DFT results

| Crystal | Symmetry | Case | Method | Result |
|---|---|---|---|---|
| GaAl3BAs5 | R3m | R3m order with 29% unlike pairs | r2SCAN meta-GGA | computed band gap 0.51 eV |
| tetragonal WAlGe | I4mm, no. 107 | - | DFT-LDA | density of states within about 0.2 eV of the Fermi level 0.480 states/eV per atom; mean Fermi velocity 3.669 10⁵ m/s |
| tetragonal ordered PdNiGe0.5Si0.5 | P4mm, no. 99 | - | BEEF-vdW | computed band gap 0.00 eV |
| hexagonal Hf3Zr3PtSb2 | P-62m, no. 189 | (0001)-plane biaxial strain: +1% | HSE06 hybrid DFT | volume 21.7 Å³/atom |